Calculated properties

With DFT-r2SCAN, we obtain for Fe5Al6 [Immm] a spin polarisation of the current, negative for the minority spin of 0.00 %, a lowest plasma frequency of any direction of 1.62 eV, a highest plasma frequency of any direction of 2.85 eV, a resistivity times mean free path of 29.5 10⁻¹⁶ Ω m², a resistivity times mean free path, along the best axis of 18.4 10⁻¹⁶ Ω m² and a resistivity times mean free path, along the worst axis of 53.2 10⁻¹⁶ Ω m². With DFT-r2SCAN, we obtain for TmNi2Ge2 [I4/mmm] a spin polarisation of the current, negative for the minority spin of 0.00 %, a lowest plasma frequency of any direction of 4.51 eV, a highest plasma frequency of any direction of 5.94 eV, a resistivity times mean free path of 10.8 10⁻¹⁶ Ω m², a resistivity times mean free path, along the best axis of 8.7 10⁻¹⁶ Ω m² and a resistivity times mean free path, along the worst axis of 12.3 10⁻¹⁶ Ω m². Calculations on MoIr3 [Pm-3m] with DFT-r2SCAN yield a spin polarisation of the current, negative for the minority spin of 17 %, a lowest plasma frequency of any direction of 6.54 eV, a highest plasma frequency of any direction of 6.54 eV, a resistivity times mean free path of 7.5 10⁻¹⁶ Ω m², a resistivity times mean free path, along the best axis of 7.5 10⁻¹⁶ Ω m² and a resistivity times mean free path, along the worst axis of 7.5 10⁻¹⁶ Ω m². Calculations on Cu15Al4Sn [P4/m] with DFT-r2SCAN yield a spin polarisation of the current, negative for the minority spin of 0.00 %, a lowest plasma frequency of any direction of 7.16 eV, a highest plasma frequency of any direction of 7.38 eV, a resistivity times mean free path of 9.4 10⁻¹⁶ Ω m², a resistivity times mean free path, along the best axis of 9.2 10⁻¹⁶ Ω m² and a resistivity times mean free path, along the worst axis of 9.5 10⁻¹⁶ Ω m². Calculations on FeCu3Al4 [P4/mmm] with DFT-r2SCAN yield a spin polarisation of the current, negative for the minority spin of 0.00 %, a lowest plasma frequency of any direction of 2.41 eV, a highest plasma frequency of any direction of 5.53 eV, a resistivity times mean free path of 18.5 10⁻¹⁶ Ω m², a resistivity times mean free path, along the best axis of 14.0 10⁻¹⁶ Ω m² and a resistivity times mean free path, along the worst axis of 51.1 10⁻¹⁶ Ω m². With DFT-r2SCAN, we obtain for ReMnIr6 [P-6m2] a spin polarisation of the current, negative for the minority spin of 0.00 %, a lowest plasma frequency of any direction of 4.14 eV, a highest plasma frequency of any direction of 4.17 eV, a resistivity times mean free path of 11.6 10⁻¹⁶ Ω m², a resistivity times mean free path, along the best axis of 10.3 10⁻¹⁶ Ω m² and a resistivity times mean free path, along the worst axis of 12.4 10⁻¹⁶ Ω m². Calculations on TbNi2In [Pmma] with DFT-r2SCAN yield a spin polarisation of the current, negative for the minority spin of 0.00 %, a lowest plasma frequency of any direction of 3.53 eV, a highest plasma frequency of any direction of 4.29 eV, a resistivity times mean free path of 14.5 10⁻¹⁶ Ω m², a resistivity times mean free path, along the best axis of 12.2 10⁻¹⁶ Ω m² and a resistivity times mean free path, along the worst axis of 19.4 10⁻¹⁶ Ω m². With DFT-r2SCAN, we obtain for TiRh4In3 [I4/mmm] a spin polarisation of the current, negative for the minority spin of 0.00 %, a lowest plasma frequency of any direction of 3.03 eV, a highest plasma frequency of any direction of 5.22 eV, a resistivity times mean free path of 15.9 10⁻¹⁶ Ω m², a resistivity times mean free path, along the best axis of 8.1 10⁻¹⁶ Ω m² and a resistivity times mean free path, along the worst axis of 30.8 10⁻¹⁶ Ω m². Calculations on Hf2IrAl8 [P4/mmm] with DFT-r2SCAN yield a spin polarisation of the current, negative for the minority spin of 0.00 %, a lowest plasma frequency of any direction of 3.17 eV, a highest plasma frequency of any direction of 5.56 eV, a resistivity times mean free path of 14.9 10⁻¹⁶ Ω m², a resistivity times mean free path, along the best axis of 11.8 10⁻¹⁶ Ω m² and a resistivity times mean free path, along the worst axis of 30.6 10⁻¹⁶ Ω m². Calculations on Mn3Al4 [Immm] with DFT-r2SCAN yield a spin polarisation of the current, negative for the minority spin of 0.00 %, a lowest plasma frequency of any direction of 2.19 eV, a highest plasma frequency of any direction of 3.89 eV, a resistivity times mean free path of 18.1 10⁻¹⁶ Ω m², a resistivity times mean free path, along the best axis of 12.3 10⁻¹⁶ Ω m² and a resistivity times mean free path, along the worst axis of 33.4 10⁻¹⁶ Ω m². Calculations on ScFeAl [Amm2] with DFT-r2SCAN yield a spin polarisation of the current, negative for the minority spin of 25 %, a lowest plasma frequency of any direction of 2.08 eV, a highest plasma frequency of any direction of 2.58 eV, a resistivity times mean free path of 29.3 10⁻¹⁶ Ω m², a resistivity times mean free path, along the best axis of 24.4 10⁻¹⁶ Ω m² and a resistivity times mean free path, along the worst axis of 40.8 10⁻¹⁶ Ω m². Calculations on DyMnAl [Imma] with DFT-r2SCAN yield a spin polarisation of the current, negative for the minority spin of 0.00 %, a lowest plasma frequency of any direction of 3.53 eV, a highest plasma frequency of any direction of 3.89 eV, a resistivity times mean free path of 14.2 10⁻¹⁶ Ω m², a resistivity times mean free path, along the best axis of 13.8 10⁻¹⁶ Ω m² and a resistivity times mean free path, along the worst axis of 14.7 10⁻¹⁶ Ω m². With DFT-r2SCAN, we obtain for FeAl5 [I4/mcm] a spin polarisation of the current, negative for the minority spin of 0.00 %, a lowest plasma frequency of any direction of 2.43 eV, a highest plasma frequency of any direction of 3.11 eV, a resistivity times mean free path of 27.1 10⁻¹⁶ Ω m², a resistivity times mean free path, along the best axis of 22.6 10⁻¹⁶ Ω m² and a resistivity times mean free path, along the worst axis of 30.1 10⁻¹⁶ Ω m². Calculations on BaAg3Al2 [Cmcm] with DFT-r2SCAN yield a spin polarisation of the current, negative for the minority spin of 0.00 %, a lowest plasma frequency of any direction of 2.95 eV, a highest plasma frequency of any direction of 3.97 eV, a resistivity times mean free path of 22.2 10⁻¹⁶ Ω m², a resistivity times mean free path, along the best axis of 17.7 10⁻¹⁶ Ω m² and a resistivity times mean free path, along the worst axis of 26.5 10⁻¹⁶ Ω m². Calculations on GdAl4 [Imma] with DFT-r2SCAN yield a spin polarisation of the current, negative for the minority spin of 0.00 %, a lowest plasma frequency of any direction of 2.43 eV, a highest plasma frequency of any direction of 4.45 eV, a resistivity times mean free path of 29.4 10⁻¹⁶ Ω m², a resistivity times mean free path, along the best axis of 17.8 10⁻¹⁶ Ω m² and a resistivity times mean free path, along the worst axis of 47.1 10⁻¹⁶ Ω m². Calculations on LaAg [Pnma] with DFT-r2SCAN yield a spin polarisation of the current, negative for the minority spin of 0.00 %, a lowest plasma frequency of any direction of 2.13 eV, a highest plasma frequency of any direction of 2.56 eV, a resistivity times mean free path of 31.2 10⁻¹⁶ Ω m², a resistivity times mean free path, along the best axis of 29.4 10⁻¹⁶ Ω m² and a resistivity times mean free path, along the worst axis of 32.3 10⁻¹⁶ Ω m². Calculations on TbCu4Al8 [I4/mmm] with DFT-r2SCAN yield a spin polarisation of the current, negative for the minority spin of 0.00 %, a lowest plasma frequency of any direction of 4.38 eV, a highest plasma frequency of any direction of 4.57 eV, a resistivity times mean free path of 17.7 10⁻¹⁶ Ω m², a resistivity times mean free path, along the best axis of 16.6 10⁻¹⁶ Ω m² and a resistivity times mean free path, along the worst axis of 18.3 10⁻¹⁶ Ω m². With DFT-r2SCAN, we obtain for τ4-FeAl3Si2 [Pbcn] a spin polarisation of the current, negative for the minority spin of 0.00 %, a lowest plasma frequency of any direction of 2.12 eV, a highest plasma frequency of any direction of 3.62 eV, a resistivity times mean free path of 26.3 10⁻¹⁶ Ω m², a resistivity times mean free path, along the best axis of 16.5 10⁻¹⁶ Ω m² and a resistivity times mean free path, along the worst axis of 38.0 10⁻¹⁶ Ω m². Calculations on TaMnIr2 [Fm-3m] with DFT-r2SCAN yield a spin polarisation of the current, negative for the minority spin of 47 %, a lowest plasma frequency of any direction of 4.74 eV, a highest plasma frequency of any direction of 4.74 eV, a resistivity times mean free path of 13.3 10⁻¹⁶ Ω m², a resistivity times mean free path, along the best axis of 13.3 10⁻¹⁶ Ω m² and a resistivity times mean free path, along the worst axis of 13.3 10⁻¹⁶ Ω m². Calculations on B82-Zr2Al [P63/mmc] with DFT-r2SCAN yield a spin polarisation of the current, negative for the minority spin of 0.00 %, a lowest plasma frequency of any direction of 3.47 eV, a highest plasma frequency of any direction of 4.68 eV, a resistivity times mean free path of 12.7 10⁻¹⁶ Ω m², a resistivity times mean free path, along the best axis of 9.4 10⁻¹⁶ Ω m² and a resistivity times mean free path, along the worst axis of 15.4 10⁻¹⁶ Ω m². Calculations on FeCo2Al8 [Immm] with DFT-r2SCAN yield a spin polarisation of the current, negative for the minority spin of 0.00 %, a lowest plasma frequency of any direction of 2.13 eV, a highest plasma frequency of any direction of 3.75 eV, a resistivity times mean free path of 31.5 10⁻¹⁶ Ω m², a resistivity times mean free path, along the best axis of 18.4 10⁻¹⁶ Ω m² and a resistivity times mean free path, along the worst axis of 51.2 10⁻¹⁶ Ω m². Calculations on GdIrGe [Pnma] with DFT-r2SCAN yield a spin polarisation of the current, negative for the minority spin of 0.00 %, a lowest plasma frequency of any direction of 2.08 eV, a highest plasma frequency of any direction of 2.59 eV, a resistivity times mean free path of 32.2 10⁻¹⁶ Ω m², a resistivity times mean free path, along the best axis of 30.2 10⁻¹⁶ Ω m² and a resistivity times mean free path, along the worst axis of 34.0 10⁻¹⁶ Ω m². With DFT-r2SCAN, we obtain for SrCu3Al5 [Cmcm] a spin polarisation of the current, negative for the minority spin of 0.00 %, a lowest plasma frequency of any direction of 3.60 eV, a highest plasma frequency of any direction of 5.34 eV, a resistivity times mean free path of 17.7 10⁻¹⁶ Ω m², a resistivity times mean free path, along the best axis of 12.6 10⁻¹⁶ Ω m² and a resistivity times mean free path, along the worst axis of 23.6 10⁻¹⁶ Ω m². With DFT-r2SCAN, we obtain for MnNi6Zn [P4/mmm] a spin polarisation of the current, negative for the minority spin of 59 %, a lowest plasma frequency of any direction of 5.44 eV, a highest plasma frequency of any direction of 5.69 eV, a resistivity times mean free path of 9.4 10⁻¹⁶ Ω m², a resistivity times mean free path, along the best axis of 8.7 10⁻¹⁶ Ω m² and a resistivity times mean free path, along the worst axis of 9.8 10⁻¹⁶ Ω m². Calculations on Rh4Cu [R-3m] with DFT-r2SCAN yield a spin polarisation of the current, negative for the minority spin of 0.00 %, a lowest plasma frequency of any direction of 6.10 eV, a highest plasma frequency of any direction of 7.91 eV, a resistivity times mean free path of 5.0 10⁻¹⁶ Ω m², a resistivity times mean free path, along the best axis of 4.4 10⁻¹⁶ Ω m² and a resistivity times mean free path, along the worst axis of 7.2 10⁻¹⁶ Ω m². With DFT-r2SCAN, we obtain for Ni3Rh2 [Immm] a spin polarisation of the current, negative for the minority spin of 14 %, a lowest plasma frequency of any direction of 4.97 eV, a highest plasma frequency of any direction of 6.97 eV, a resistivity times mean free path of 6.8 10⁻¹⁶ Ω m², a resistivity times mean free path, along the best axis of 5.1 10⁻¹⁶ Ω m² and a resistivity times mean free path, along the worst axis of 9.3 10⁻¹⁶ Ω m². With DFT-r2SCAN, we obtain for PrCuSi [P63/mmc] a spin polarisation of the current, negative for the minority spin of 0.00 %, a lowest plasma frequency of any direction of 1.59 eV, a highest plasma frequency of any direction of 3.32 eV, a resistivity times mean free path of 28.2 10⁻¹⁶ Ω m², a resistivity times mean free path, along the best axis of 22.1 10⁻¹⁶ Ω m² and a resistivity times mean free path, along the worst axis of 63.9 10⁻¹⁶ Ω m². With DFT-r2SCAN, we obtain for LaAl3Ge3 [P63/mmc] a spin polarisation of the current, negative for the minority spin of 0.00 %, a lowest plasma frequency of any direction of 1.25 eV, a highest plasma frequency of any direction of 1.44 eV, a resistivity times mean free path of 123.2 10⁻¹⁶ Ω m², a resistivity times mean free path, along the best axis of 117.4 10⁻¹⁶ Ω m² and a resistivity times mean free path, along the worst axis of 136.7 10⁻¹⁶ Ω m². Calculations on MnIr7 [Fm-3m] with DFT-r2SCAN yield a spin polarisation of the current, negative for the minority spin of 0.00 %.